First-principles data

crystal & space group & system & experiment & functional & result \\
\hline
orthorhombic Li2SnSSe2 & Imm2, orthorhombic & - & - & HSE06 & min. optical phonon freq. at Γ (imag. as negative) 50.29 cm⁻¹ \\
orthorhombic CaAlGaPo4 & I222, orthorhombic & - & - & HSE06 & min. optical phonon freq. at Γ (imag. as negative) 33.81 cm⁻¹ \\
tetragonal SiO2 & I-42d, tetragonal & +3% axial strain along [110] at fixed cross-section & unstrained SiO2 (amorphous): electronic permittivity = 2.098 (extrapolated from visible refractive index, refractive index dispersion); unstrained SiO2 (quartz, P3121): refractive index = 1.55 (visible range) & r²SCAN+D3(BJ) & min. optical phonon freq. at Γ (imag. as negative) 135.7 cm⁻¹; average high-frequency dielectric constant 2.151; n_∞ (orientational average) 1.467 \\
hexagonal ZnTi5 & P-6m2, hexagonal & - & - & PBEsol & min. optical phonon freq. at Γ (imag. as negative) 42.56 cm⁻¹; basal-plane resistivity due to electron-phonon scattering at room temperature 51.77 micro-ohm cm; phonon-limited resistivity along the c axis at room temperature 121.9 micro-ohm cm; λ_e-ph 0.538; 300 K electron mean free path 2.354 nm \\